Calculated properties

[HSE06] FeYB (101) surface (P4/nmm, no. 129), film thickness 12.7 Å: magnetization M = 0.56 μB per atom
[PBEsol] FeHfGe (100) surface (I4/mmm, no. 139), film thickness 5.6 Å: magnetization M = 0.30 μB per atom
[HSE06] Co2Sr3O4Cl2, film with its surfaces parallel to the (101) planes, thickness ~8 Å, Fe replacing the outermost Co atoms: magnetization M = 0.64 μB per atom
[PBEsol] Cu2MnRb2Te4 (001) surface (C2/m, no. 12), film thickness 9.6 Å: magnetization M = 0.39 μB per atom
[HSE06] Co3Rh (311) surface (Pm-3m, no. 221), film thickness 4.3 Å: magnetization M = 1.82 μB per atom
[LDA] FeSr2O3Br (P4/nmm, no. 129): magnetization M = 0.62 μB per atom
[r2SCAN] Ni2FeNb (100) surface (I4/mmm, no. 139), film thickness 9.0 Å: magnetization M = 0.53 μB per atom
[MVS] GaCoRuV (110) surface (P4mm, no. 99), film thickness 6.3 Å: magnetization M = 0.05 μB per atom
[r2SCAN] Fe4Ge (I4/m), (110) surface, 4.4 Å film: magnetization M = 2.28 μB per atom
[r2SCAN+D3(BJ)] Pt5V4Ti (110) surface (P4/mmm, no. 123), film thickness 5.7 Å: magnetization M = 0.98 μB per atom
[HSE06] AuPd8Fe2 (100) surface (C2/m, no. 12), film thickness 13.2 Å: magnetization M = 0.87 μB per atom
[LDA] Mo4AlS8 (I-4m2), (001) surface, 14.5 Å film: magnetization M = 0.00 μB per atom
[BEEF-vdW] CoFeVTi (110) surface (F-43m, no. 216), film thickness 4.1 Å: magnetization M = 0.00 μB per atom
[WC] FeNi2 (I4/mmm), (110) surface, 8.7 Å film: magnetization M = 1.34 μB per atom
[HSE06] GaPd2Mn, film with its surfaces parallel to the (100) planes, ~8 Å thick ({110} of the parent tetragonal lattice), outermost Ga replaced by Cd: magnetization M = 1.19 μB per atom
[HSE06] iron digermanide (FeGe2) (I4/mcm, no. 140): magnetization M = 0.69 μB per atom
[PBEsol] MnNi5 (Cmmm), (010) surface, 5.2 Å film: magnetization M = 0.85 μB per atom
[r2SCAN] CuAgCo2 (100) surface (I4/mmm, no. 139), film thickness 8.9 Å: magnetization M = 0.95 μB per atom
[HSE06+D3(BJ)] NpSe3 (P21/m, no. 11): magnetization M = 0.75 μB per atom
[HSE06] Ni2H (P-3m1), (10-10) surface, 10.9 Å film: magnetization M = 0.52 μB per atom
[HSEsol] SnVHfS6 (Cm, no. 8), 2D sheet, 1L nanosheet: magnetization M = 0.11 μB per atom
[BEEF-vdW] LiCrGe2O6 (C2/c), (010) surface, 8.5 Å film: magnetization M = 0.30 μB per atom
[PBEsol] thorium monoantimonide (ThSb), film with its surfaces parallel to the (110) planes, thickness ~11 Å, Gd replacing the outermost Th atoms: magnetization M = 1.77 μB per atom
[LDA] NiMnSe3 (R-3, no. 148) (remark: not the ground state): magnetization M = 0.42 μB per atom
[r2SCAN] Nb3CrC4 (Pm-3m): magnetization M = 0.31 μB per atom
[r2SCAN] MnAu4Zn3 (P4/mmm) (remark: not the ground state): magnetization M = 0.54 μB per atom
[rMS-RPBEl] PuOs2Si2 (I4/mmm): magnetization M = 0.99 μB per atom
[PBEsol] FePdTe2 (P-3m1, no. 164): magnetization M = 0.14 μB per atom
[PBEsol] CuTiZr, film with its surfaces parallel to the (110) planes, thickness ~9 Å, Li replacing the outermost Cu atoms: magnetization M = 0.25 μB per atom
[PBEsol+SOC] Cr2TeO6, film with its surfaces parallel to the (001) planes, slab thickness of about 9 Å: magnetization M = 0.44 μB per atom
[MS-PBEl] Co3AgCu3 (R3m), (11-20) surface, 6.4 Å film: magnetization M = 0.79 μB per atom
[HSE06] Ni2Ba6S3O5 (C2, no. 5): magnetization M = 0.25 μB per atom